{"compound": "cubic SiC2N4", "space_group": "Pn-3m, #224", "system": "substitutional cobalt impurity at the carbon site, 1/16 substitution", "method": "r2SCAN+rVV10", "substitution energy [eV]": 4.50}